Computed values

Within DFT (PBEsol), a neutral Co vacancy in FeCoPt2 (space group Cm) (36-atom cell) (remark: doubtful) is found to have a total spin moment per cell of 47.31 μ_B.
Within MS-B86bl, a neutral Ti-on-Zn antisite in Zn2TiO4 (zinc orthotitanate) (space group Fd-3m) (28-atom cell) is found to have a total spin moment per cell of 2 μ_B and a maximum local spin moment of 1.135 μ_B.
A Bi-on-Se substitution (site 2 of 2) in BaSc2Se4O12 (space group P-1) (1 in 8) was studied in vdW-DF2, where its total spin moment per cell equals 1.001 μ_B and its maximum local spin moment equals 0.244 μ_B.
Hg substituting for Al in CsAlF4 (space group P-62m) (1 in 6) was studied in r²SCAN+D3(BJ), where its total spin moment per cell equals 1 μ_B and its maximum local spin moment equals 0.335 μ_B.
Within PBEsol+SOC, a Ni-on-Cu substitution in CuAu-ordered copper aluminium diselenide (1 in 8) is found to have a total spin moment per cell of 0.943 μ_B, a maximum local spin moment of 0.476 μ_B and a maximum absolute m_orb over all atomic sites of 0.074 μ_B.
A vanadium-on-Si substitution (site 1 of 3) in GeSi5C5Sn (space group P3) (1 in 15) was studied in r2SCAN meta-GGA, where its total spin moment per cell equals 1 μ_B and its maximum local spin moment equals 0.861 μ_B.
A neutral Rb vacancy in Rb2SiH5F (space group I4mm) (36-atom cell) was studied in SOGGA (remark: doubtful: the moment doesn't fit the electron count, so bands are partly filled on this k-mesh), where its total spin moment per cell equals 0.782 μ_B and its maximum local spin moment equals 0.024 μ_B.
A Bi-on-Sn substitution in NbV2Sn2S10 (space group P-3m1) (1 in 6) was studied in r2SCAN meta-GGA (remark: doubtful), where its total spin moment per cell equals 7.41 μ_B.
A neutral F vacancy in CsClF2 (space group C2/m) (32-atom cell) was studied in r2SCAN meta-GGA, where its total spin moment per cell equals 1 μ_B and its maximum local spin moment equals 0.466 μ_B.
An In-on-Sn substitution (site 1 of 4) in Sn4GeS4Se (space group Cm) (1 in 12) was studied in HSE06 hybrid DFT (remark: doubtful: a missing or small moment may come from starting with too little spin, or none), where its total spin moment per cell equals 0.000 μ_B and its maximum local spin moment equals 0.000 μ_B.
A neutral H vacancy in H2Ti6O13 (space group C2/m) (42-atom cell) was studied in r2SCAN meta-GGA, where its total spin moment per cell equals 1 μ_B and its maximum local spin moment equals 0.661 μ_B.
Ge substituting for O (2-fold site) in CuSiO3 (space group Pmma) (1 in 24) was studied in r²SCAN+D3(BJ) (remark: not the ground state), where its total spin moment per cell equals 8 μ_B and its maximum local spin moment equals 0.717 μ_B.
Within HISS, Mo substituting for W in Ba2MnWO6 (space group I4/mmm) (1 in 4) (remark: not the ground state) is found to have a total spin moment per cell of 20 μ_B and a maximum local spin moment of 4.348 μ_B.
Within DFT (PBEsol), a Mn-on-Pt substitution (site 3 of 3) in Pt5Pd2Zn (space group Pbam) (5% Mn) (remark: doubtful) is found to have a total spin moment per cell of 4.221 μ_B.
An As-on-O substitution (3-fold site) in orthorhombic-II hafnia (1 in 16) was studied in DFT (PBEsol), where its total spin moment per cell equals 1 μ_B and its maximum local spin moment equals 0.345 μ_B.
Within HSE06 hybrid DFT, a La-on-Np substitution in NpAl3 (space group Pm-3m) (1 in 8) is found to have a total spin moment per cell of 4 μ_B and a maximum local spin moment of 3.839 μ_B.
A neutral interstitial F atom in SrCoAsO6 (space group P312) (27-atom cell) was studied in DFT (PBEsol), where its total spin moment per cell equals 3 μ_B and its maximum local spin moment equals 0.945 μ_B.
An In-on-Sn substitution in Na2SnBr4 (space group Cmmm) (1 in 4) was studied in r²SCAN+rVV10, where its total spin moment per cell equals 1 μ_B and its maximum local spin moment equals 0.398 μ_B.
Within r²SCAN+D3(BJ), a Bi-on-Pt substitution (site 2 of 2) in HfPt3S8 (space group C2/m) (1 in 9) is found to have a total spin moment per cell of 1 μ_B and a maximum local spin moment of 0.131 μ_B.
An In-on-Ti substitution in BaAg2TiF8 (space group P2/m) (1 in 4) was studied in DFT (PBEsol), where its total spin moment per cell equals 1 μ_B and its maximum local spin moment equals 0.122 μ_B.
A Se-on-vanadium substitution in LuVO4 (lutetium orthovanadate) (space group C2/c) (1 in 4) was studied in DFT (PBEsol), where its total spin moment per cell equals 1 μ_B and its maximum local spin moment equals 0.234 μ_B.
Within DFT (PBEsol), a neutral Mn-on-Ca antisite in a sheet of Ca2MnBr6 (27-atom cell) is found to have a total spin moment per cell of 20 μ_B and a maximum local spin moment of 4.507 μ_B.
A neutral Li vacancy in LiBH4 (space group Ama2) (48-atom cell) was studied in r2SCAN meta-GGA (remark: doubtful), where its total spin moment per cell equals 1 μ_B.
An Al-on-Mn substitution in MnSe (manganese(II) selenide) (space group I-4m2) (1 in 16) was studied in DFT (PBEsol) (remark: doubtful: the moment doesn't fit the electron count, so bands are partly filled on this k-mesh), where its total spin moment per cell equals 4.307 μ_B and its maximum local spin moment equals 4.000 μ_B.
A Co-on-Os substitution in Li4OsH6 (space group R-3c) (1 in 4) was studied in vdW-DF-cx, where its total spin moment per cell equals 0.999 μ_B and its maximum local spin moment equals 0.503 μ_B.
A Ge-on-N substitution in ZnCN2 (zinc cyanamide) (space group C2) (1 in 16) was studied in DFT-LDA, where its total spin moment per cell equals 1 μ_B and its maximum local spin moment equals 0.463 μ_B.
Within DSH, a Bi-on-Si substitution in Cu2CdSiSe2Te2 (space group C2) (1 in 5) (remark: doubtful) is found to have a total spin moment per cell of 1 μ_B.
Within rev-vdW-DF2, an In-on-Pb substitution (5-fold site) in Pb3CdS4 (space group Imm2) (1 in 9) (remark: doubtful: the moment doesn't fit the electron count, so bands are partly filled on this k-mesh) is found to have a total spin moment per cell of 0.686 μ_B and a maximum local spin moment of 0.141 μ_B.
P substituting for Si in Li4Mg2SiGe (space group Cmm2) (1 in 4) was studied in DFT (PBEsol) (remark: doubtful: the moment doesn't fit the electron count, so bands are partly filled on this k-mesh), where its total spin moment per cell equals 0.624 μ_B and its maximum local spin moment equals 0.019 μ_B.
Within DFT (PBEsol), a neutral Na vacancy (site 1 of 5) in Na4NiTeO6 (space group P-1) (48-atom cell) is found to have a total spin moment per cell of 7 μ_B and a maximum local spin moment of 1.533 μ_B.
Within r2SCAN meta-GGA, a F-on-O substitution (site 3 of 3) in La2CrO6 (space group C2/c) (1 in 24) is found to have a total spin moment per cell of 1 μ_B and a maximum local spin moment of 0.787 μ_B.
Within r²SCAN+D3(BJ), an O-on-N substitution (next to 5 Al and 1 Ga) in GaAl2N3 (space group P4/nmm) (1 in 24) (remark: doubtful) is found to have a total spin moment per cell of 0.125 μ_B and a maximum local spin moment of 0.018 μ_B.